First-principles data

Na2U(PO4)2 (space group P-3) by r2SCAN+U -> nearest-neighbour bond length d(P–O) 1.50 Å, nearest-neighbour bond length d(Na–O) 2.21 Å, nearest-neighbour bond length d(U–O) 2.27 Å